Within AM05, the Ag_Zn defect in monoclinic BaZnSn2 (C2/c, no. 15) (1 out of 8) (remark: doubtful: it includes the strain energy of another functional's geometry) is found to have a ΔE_sub of -0.11 eV.

Within vdW-DF2, the P_Se defect in trigonal Hf2SnS5Se (P3m1, no. 156) (1 out of 4) (remark: doubtful: it includes the strain energy of another functional's geometry) is found to have a ΔE_sub of 2.03 eV.

Within r2SCAN, the Ir_Co defect in monoclinic Hf4CoBi2 (C2/c, no. 15) (1 out of 4) is found to have a near-Fermi-level density of states (DOS, window half-width ≈ 0.4 eV) of 0.656 states/eV per atom.

Within PBEsol, P substituting for C in TiNb3CN3 (Pm-3m) (1 in 4) is found to have a ΔE_sub of 2.19 eV.

DyH2 (Fm-3m) was studied in PBEsol, where its theoretical energy band gap equals 0.00 eV.

The (010) face of double perovskite La2NiTiO6 (slab thickness = 8.3 Å) was studied in PBEsol, where its magnetic moment equals 0.20 μ_B/atom.

Within MACE-MPA-0 (machine-learned potential), hexagonal Ru7Co3 (P-6m2, no. 187) is found to have a formation energy from the elements of 0.09 eV atom⁻¹.

Within r2SCAN, the (100) surface of Y3CBi (P4/mbm) (6.9 Å film) is found to have an average nearest-neighbor distance of 2.515 angstrom, a slab thickness d between the centres of the outermost atoms of 6.291 angstrom and a minimum nearest-neighbour distance of 2.236 angstrom.

cubic YMn7O12 (Im-3, no. 204) was studied in BEEF-vdW (remark: not the ground state), where its near-Fermi-level density of states (DOS, window half-width ≈ 0.4 eV) equals 0.357 states/eV per atom, its DOS spin polarization near E_F equals -0.69 % and its largest local magnetic moment (spin contribution) equals 3.837 μB.

Within PBEsol, the (101) face of tetragonal Mg4SnSb (P4/mmm, no. 123) (slab thickness = 11.8 Å) is found to have a workfunction of 2.90 eV.

The F_Cl defect (next to 1 Ag) in double perovskite Cs2AgAuCl6 (I4/mmm, no. 139) (1 out of 24) was studied in r²SCAN0 (remark: doubtful), where its theoretical largest gap near E_F equals 2.259 eV.

Within PET-OMat-S (machine-learned potential), the (10-10) face of trigonal Ta4Nb5 (P-3m1, no. 164) (slab thickness = 4.0 Å) is found to have a surface energy γ of 2.29 J/m2.